DFT results

DFT-PBE predicts that a neutral B vacancy defect (v_B) (site 2 of 6) in B4NbW (P-6m2, No. 187) (48-atom supercell) has a mean outward shift of the defect site's first shell of neighbours of 0.109 Å and a largest shift of a host atom of 0.109 Å.
DFT-PBE gives a neutral Si vacancy defect (v_Si) (site 2 of 5) in C6Si5Sn (P3m1, No. 156) (36-atom supercell) a mean outward shift of the defect site's first shell of neighbours of 0.334 Å and a largest shift of a host atom of 0.383 Å.
DFT-r2SCAN predicts that a neutral O vacancy defect (v_O) (next to 3 Al and 1 Cu) in Al2AuCuO4 (P-6m2, No. 187) (32-atom supercell) has a mean outward shift of the defect site's first shell of neighbours of -0.085 Å and a largest shift of a host atom of 0.338 Å.
DFT-r2SCAN gives a neutral I vacancy defect (v_I) in Al2ILa2 (P6_3/mmc, No. 194) (40-atom supercell) a mean outward shift of the defect site's first shell of neighbours of -0.074 Å and a largest shift of a host atom of 0.097 Å.
DFT-PBEsol gives a neutral Ga vacancy defect (v_Ga) (site 5 of 5) in Ga5InN6 (Cm, No. 8) (36-atom supercell) a mean outward shift of the defect site's first shell of neighbours of 0.196 Å and a largest shift of a host atom of 0.285 Å.
DFT-PBE gives neutral In on the Ga site (In_Ga) (site 3 of 4) in Ga4InN5 (R3m, No. 160) (30-atom supercell) a mean outward shift of the defect site's first shell of neighbours of 0.154 Å and a largest shift of a host atom of 0.186 Å.
DFT-PBEsol gives a neutral Ge vacancy defect (v_Ge) (next to 4 Ge) in Ge7Si (P-43m, No. 215) (32-atom supercell) a mean outward shift of the defect site's first shell of neighbours of -0.405 Å and a largest shift of a host atom of 0.428 Å.
PBE+D3(BJ) predicts that a neutral Se vacancy (site 5 of 6) in Sb4Se3Te3 (Pm) (40-atom cell) has a mean outward shift of the defect site's first shell of neighbours of -0.213 Å and a largest shift of a host atom of 0.272 Å.
DFT-PBE predicts that a neutral As-on-Al antisite (site 3 of 6) in GaAl6As7 (Cm) (42-atom cell) has a mean outward shift of the defect site's first shell of neighbours of 0.137 Å and a largest shift of a host atom of 0.141 Å.
DFT-PBEsol predicts that a neutral Se vacancy defect (v_Se) in chalcopyrite InLiSe2 (32-atom supercell) has a mean outward shift of the defect site's first shell of neighbours of -0.018 Å and a largest shift of a host atom of 0.615 Å.
DFT-PBE predicts that a neutral Mn vacancy defect (v_Mn) in MnO3Ti (R3c, No. 161) (40-atom supercell) has a mean outward shift of the defect site's first shell of neighbours of 0.149 Å and a largest shift of a host atom of 0.238 Å.
DFT-PBE predicts that a neutral As vacancy defect (v_As) (site 2 of 3) in Al2As3In4Sb3 (P1, No. 1) (24-atom supercell) has a mean outward shift of the defect site's first shell of neighbours of 0.108 Å and a largest shift of a host atom of 0.707 Å.
DFT-PBEsol gives a neutral Si vacancy defect (v_Si) (next to 1 Si and 3 Sn) in Si2Sn (P3m1, No. 156) (24-atom supercell) a mean outward shift of the defect site's first shell of neighbours of -0.364 Å and a largest shift of a host atom of 0.422 Å.
DFT-r2SCAN gives a neutral In vacancy defect (v_In) in AlAs2In2P (Cm, No. 8) (30-atom supercell) a mean outward shift of the defect site's first shell of neighbours of -0.197 Å and a largest shift of a host atom of 0.378 Å.
DFT-PBEsol predicts that a neutral As vacancy defect (v_As) in AsIn3P2 (I-4m2, No. 119) (30-atom supercell) has a mean outward shift of the defect site's first shell of neighbours of -0.364 Å and a largest shift of a host atom of 0.439 Å.
DFT-PBEsol gives a neutral C vacancy defect (v_C) (next to 6 Ta) in C3HfTa2 (P-3m1, No. 164) (24-atom supercell) a mean outward shift of the defect site's first shell of neighbours of 0.048 Å and a largest shift of a host atom of 0.049 Å.
DFT-PBE predicts that a neutral Se vacancy defect (v_Se) in SSeZn2 (P-4m2, No. 115) ((001)-oriented, in-plane biaxial strain of -1%, supercell size 32 atoms) has a mean outward shift of the defect site's first shell of neighbours of -0.149 Å and a largest shift of a host atom of 0.696 Å.
DFT-r2SCAN predicts that a neutral N vacancy in wurtzite AlN (P63mc) (36-atom cell) has a mean outward shift of the defect site's first shell of neighbours of -0.034 Å and a largest shift of a host atom of 0.073 Å.
DFT-PBEsol gives a neutral Ge vacancy defect (v_Ge) (site 2 of 2) in GeSi7 (Pm, No. 6) (32-atom supercell) a mean outward shift of the defect site's first shell of neighbours of -0.278 Å and a largest shift of a host atom of 0.355 Å.
DFT-r2SCAN gives a neutral Ba vacancy defect (v_Ba) (site 1 of 2) in Ba2O9SrTi3 (Pm, No. 6) (30-atom supercell) a mean outward shift of the defect site's first shell of neighbours of 0.024 Å and a largest shift of a host atom of 0.120 Å.
DFT-PBE gives a neutral Cu-on-Al antisite in CoCuAl2 (P4/mmm) (32-atom cell) a mean outward shift of the defect site's first shell of neighbours of -0.006 Å and a largest shift of a host atom of 0.060 Å.
DFT-PBE gives neutral C on the N site (C_N) in CNTi2 (R-3m, No. 166) (28-atom supercell) a mean outward shift of the defect site's first shell of neighbours of -0.007 Å and a largest shift of a host atom of 0.012 Å.
DFT-PBEsol gives a neutral P vacancy defect (v_P) in Ga2PSb (P3m1, No. 156) (36-atom supercell) a mean outward shift of the defect site's first shell of neighbours of -0.557 Å and a largest shift of a host atom of 2.200 Å.
DFT-PBEsol gives a neutral Ta vacancy defect (v_Ta) (site 1 of 2) in C5Hf2Ta3 (C2/m, No. 12) (30-atom supercell) a mean outward shift of the defect site's first shell of neighbours of 0.082 Å and a largest shift of a host atom of 0.086 Å.
DFT-PBE gives a neutral Cd vacancy defect (v_Cd) (site 5 of 6) in Cd6SSe5 (P3m1, No. 156) (36-atom supercell) a mean outward shift of the defect site's first shell of neighbours of -0.123 Å and a largest shift of a host atom of 0.155 Å.
DFT (LDA) predicts that a neutral Si vacancy defect (v_Si) in GeSi (P3m1, No. 156) (36-atom supercell) has a mean outward shift of the defect site's first shell of neighbours of -0.218 Å and a largest shift of a host atom of 0.299 Å.
DFT-r2SCAN gives a neutral In vacancy defect (v_In) (site 4 of 5) in In5P3Sb2 (Cm, No. 8) (30-atom supercell) a mean outward shift of the defect site's first shell of neighbours of -0.429 Å and a largest shift of a host atom of 1.174 Å.
DFT-PBEsol predicts that neutral Fe on the S site (Fe_S) in arsenopyrite (AsFeS) (36-atom supercell) has a mean outward shift of the defect site's first shell of neighbours of 0.017 Å and a largest shift of a host atom of 0.069 Å.
DFT-PBE gives a neutral O vacancy defect (v_O) (site 4 of 4) in HfO4Zr (Pc, No. 7) (24-atom supercell) a mean outward shift of the defect site's first shell of neighbours of 0.011 Å and a largest shift of a host atom of 0.073 Å.
DFT-r2SCAN predicts that a neutral O vacancy defect (v_O) (site 1 of 4) in O8Ti3Zr (P2, No. 3) (24-atom supercell) has a mean outward shift of the defect site's first shell of neighbours of 0.019 Å and a largest shift of a host atom of 0.090 Å.
PBE+D3(BJ) gives a neutral S vacancy defect (v_S) (site 2 of 4) in SSeSn (P3m1, No. 156) (36-atom supercell) a mean outward shift of the defect site's first shell of neighbours of 0.058 Å and a largest shift of a host atom of 0.630 Å.
PBE+D3(BJ) gives neutral Se on the S site (Se_S) (site 9 of 9) in Hf5S9Se (P3m1, No. 156) (45-atom supercell) a mean outward shift of the defect site's first shell of neighbours of 0.041 Å and a largest shift of a host atom of 0.048 Å.